DFT results

Q: What does r2SCAN+rVV10 give for NaAgHfCl6 (P-31c)?
A: The Pugh's ductility index (B/G) is 2.62, the longitudinal speed of sound is 3.12 km/s, the S-wave velocity V_S is 1.57 km/s, the average sound velocity is 1.76 km/s, the Debye characteristic temperature is 179 K and the amorphous limit of the lattice thermal conductivity is 0.41 W/(m·K).

Task: estimate the r2SCAN result for Zr2RuPdSb2 (#122).
Answer: Pugh's ductility index (B/G) 2.20, longitudinal speed of sound 5.21 km/s, S-wave velocity V_S 2.77 km/s, average sound velocity 3.10 km/s, Debye characteristic temperature 333 K and amorphous limit of the lattice thermal conductivity 0.78 W/(m·K)

Task: estimate the r2SCAN result for Ca2Rh3PtSn4 (#115) (remark: metallic, and in good metals electrons carry most of the heat).
Answer: Pugh's ductility index (B/G) 4.72, longitudinal speed of sound 4.04 km/s, S-wave velocity V_S 1.64 km/s, average sound velocity 1.86 km/s, Debye characteristic temperature 199 K and amorphous limit of the lattice thermal conductivity 0.53 W/(m·K)

Task: estimate the r2SCAN+rVV10 result for Ge3AsP2 (#12).
Answer: Pugh's ductility index (B/G) 1.32, longitudinal speed of sound 3.93 km/s, S-wave velocity V_S 2.41 km/s, average sound velocity 2.66 km/s, Debye characteristic temperature 282 K and amorphous limit of the lattice thermal conductivity 0.62 W/(m·K)

Task: estimate the r2SCAN result for ScCoSb (#189) (remark: metallic, and in good metals electrons carry most of the heat).
Answer: Pugh's ductility index (B/G) 1.98, longitudinal speed of sound 5.02 km/s, S-wave velocity V_S 2.76 km/s, average sound velocity 3.08 km/s, Debye characteristic temperature 350 K and amorphous limit of the lattice thermal conductivity 0.86 W/(m·K)

Q: What does r2SCAN give for SrLaMgTaO6 (Pc)?
A: The Pugh's ductility index (B/G) is 1.80, the longitudinal speed of sound is 6.14 km/s, the S-wave velocity V_S is 3.47 km/s, the average sound velocity is 3.86 km/s, the Debye characteristic temperature is 492 K and the amorphous limit of the lattice thermal conductivity is 1.3 W/(m·K).

Q: What does r2SCAN give for Li2SnTeO6 (Pnn2)?
A: The Pugh's ductility index (B/G) is 1.73, the longitudinal speed of sound is 6.03 km/s, the S-wave velocity V_S is 3.45 km/s, the average sound velocity is 3.83 km/s, the Debye characteristic temperature is 514 K and the amorphous limit of the lattice thermal conductivity is 1.5 W/(m·K).

Q: What does r2SCAN give for V5Cr4Fe (#123) (remark: metallic, and in good metals electrons carry most of the heat)?
A: The Pugh's ductility index (B/G) is 1.85, the longitudinal speed of sound is 5.84 km/s, the S-wave velocity V_S is 3.27 km/s, the average sound velocity is 3.64 km/s, the Debye characteristic temperature is 465 K and the amorphous limit of the lattice thermal conductivity is 1.3 W/(m·K).